Simulation summary

According to r²SCAN+D3(BJ), trigonal ordered WS0.5Se1.5 (space group P3m1) has an energy per atom referenced to the Pmn21 atomic arrangement of 3.707 meV atom⁻¹.

At the MACE-MPA-0+D3(BJ) (machine-learned potential) level, orthorhombic ordered Mg0.5Zn0.5O (space group Pmc2_1) shows an energy per atom referenced to the Pmn21 atomic arrangement of -4.655 meV atom⁻¹.

At the PBEsol level, monoclinic ordered Sn0.5Si0.5O2 (space group C2/m) shows an energy per atom referenced to the Pmn21 atomic arrangement of -6.493 meV atom⁻¹ and a direction-averaged hole mass m_h (harmonic mean) of 1.508 m0.

According to WC, monoclinic ordered SnS0.5Se0.5 (space group P2_1/m) (remark: doubtful: it includes the strain energy of another functional's geometry) has an energy per atom referenced to the Pmn21 atomic arrangement of -0.019 meV atom⁻¹.

According to PET-OMAD-S+D3(BJ) (machine-learned potential), InGaP2 (space group Fdd2) has an energy per atom referenced to the Pmn21 atomic arrangement of -7.140 meV atom⁻¹.

According to MACE-MPA-0 (machine-learned potential), monoclinic FeNiB2 (space group Cm) has an energy per atom referenced to the Pmn21 atomic arrangement of -0.994 meV atom⁻¹.

At the LDA (VWN) level, orthorhombic ordered GeS0.5Se0.5 (space group Pmc2_1) (remark: doubtful: it includes the strain energy of another functional's geometry) shows an energy per atom referenced to the Pmn21 atomic arrangement of -0.136 meV atom⁻¹.